DFT results

monoclinic intermetallic Ru₅Rh (Cm), (010) facet, 5.4-Å-thick slab
functional: HSE06
work function: 4.6 eV